Computed values

a 5-layer stack of WSe2 in AbA BcB CaC AcA CaC stacking (site letters run upward through the stack, cations lowercase and anions uppercase) was studied in r2SCAN+rVV10 (remark: not checked against measurements), where its valence band maximum relative to the vacuum above (at Γ) equals -5.081 eV, its share of the valence band maximum on layer 1 from the bottom equals 2 %, its share of the valence band maximum on layer 2 from the bottom equals 17 %, its share of the valence band maximum on layer 3 from the bottom equals 39 %, its share of the valence band maximum on layer 4 from the bottom equals 34 % and its share of the valence band maximum on layer 5 from the bottom equals 8 %.